DFT results

[r2SCAN+rVV10] (101)-oriented alpha-cristobalite SiO2 with 4.9 Q3 Si-OH surface sites per nm², band of the twist of SiH2 bonded to two O (one mode per cell) at the reacting site after the step O-SiH2I* + H2O → O-SiH2(OH)* + HI (earlier: SiH2I2 binds at O-H and loses I as HI), 1.6 nm² cell (remark: not checked against measurements; the product may have lower forms): infrared intensity (per cell, field normal to the surface) = 2.4 km/mol
[PBEsol] bare silicon (001) surface with a 2×1 reconstruction, band of the umbrella of CH3 bonded to Si (one mode per cell) at the reacting site after the step SiH3CH3(g) → SiH2CH3* + H* (at the two atoms of one dimer (bare Si and bare Ge)), 2.4 nm² cell (remark: not checked against measurements; the product may have lower forms; rough, from few k-points): infrared intensity (per cell, summed over both in-plane directions) = 2.9 km/mol